Simulation summary

Al₂In₃PSb₄ (R3m, rhombohedral), biaxially strained by +2% in the (0001) plane
functional: PET-OMat-S (machine-learned potential)
mean atomic volume: 32.7 Å³/atom